Simulation summary

According to DFT (PBEsol), a Ge substitutional on Bi (site 1 of 2) in ScBi2AlO6 [R3, No. 146] (sublattice concentration 1/6) has a cell parameter a of 5.489 Å, a unit-cell edge length c of 13.90 Å, an average distance from the impurity site to the 6 nearest atoms of 2.191 Å and a ΔV/V (per-atom volumes) of -1.161 %.